Calculated properties

We ran DFT-HSE06 on Na1 Sb1 Sr1 in P4/nmm and found that its calculated least direct gap is 1.56 eV.
We ran r²SCAN+D4 on germanium(II) telluride (GeTe) in Pnma and found that its calculated least direct gap is 0.57 eV.
We ran DFT-r2SCAN on F4 Sn1 Zn1 in P2_13 and found that its calculated least direct gap is 4.44 eV.
When Al1 Re1 Si1 in Cmcm is calculated with DFT-r2SCAN, the calculated least direct gap is 0.90 eV.
When Hf1 O4 Rb4 in P-42_1c is calculated with DFT-HSE06, the calculated least direct gap is 4.48 eV.
We ran HSE06+D3 on Cl2 Nb1 Se2 in P-1 and found that its calculated least direct gap is 1.86 eV, its density is 4.76 g/cm³ and its energy above competing phases is -17 meV/atom.
When NaMoSbO6 in P63 is calculated with r²SCAN+U, the calculated least direct gap is 2.54 eV.
When hafnium oxysulfide (HfOS) in P2_13 is calculated with DFT-HSE06, the calculated least direct gap is 4.78 eV.